Calculated properties

compound	space group	method	result
ZrAgIn	P6̄m2	r2SCAN	plasma frequency 2.41 eV; rms Fermi velocity 4.13 ×10⁵ m/s; resistivity times mean free path 36.1 ×10⁻¹⁶ Ω m²; lowest plasma frequency 1.94 eV; highest plasma frequency 3.15 eV; resistivity times mean free path along best axis 21.6 ×10⁻¹⁶ Ω m²
LiHf(CO3)(PO4)	Pmn21	HSE06	computed least direct gap 7.04 eV; computed band gap with spin-orbit coupling 7.00 eV; computed least direct gap with spin-orbit coupling 7.00 eV
ZnGa₂Se₂S₂	C2	r2SCAN shifted to the HSE06 gap	onset of direct absorption at 1 per μm 2.99 eV; computed onset above band gap 0.14 eV; onset of direct absorption at 10 per μm 3.80 eV; direct absorption at 589 nm 0.00 per μm; efficiency of an ideal solar cell 0.5 μm thick by direct absorption 5.0 %
Ba₂InGe	Amm2	r2SCAN	states at the Fermi level 0.45 per eV per atom
Zr₂(PO₄)₂(SeO₄)	Cc	r2SCAN	mean Bader charge (Zr) 2.82 e; mean Bader charge (P) 3.92 e; mean Bader charge (Se) 3.14 e; mean Bader charge (O) -1.38 e
Tl3Pm2YSe6	C2/m	r2SCAN+rVV10	electron mass (along a) 0.51 m_e; electron mass (along b) 0.56 m_e; electron mass (normal to the ab plane) 5.8 m_e
Pd₆AlTe	P4/mmm	r2SCAN	electrons per atom (filled shells, Te 5p) 3.8; band centre from the Fermi level (filled shells, Te 5p) -5.38 eV
Ti₂CoNiIr₂Ga₂	P4̄m2	r2SCAN	net magnetic moment 0.00 μB per atom